Calculated properties

Sn$_{2}$Mg$_{2}$Sr (#129); DFT (PBEsol); E$_{form}$: -0.46 eV atom⁻¹
Cd3Zn3TeS3Se2 (Cm); DFT (r2SCAN); E$_{form}$: -0.78 eV atom⁻¹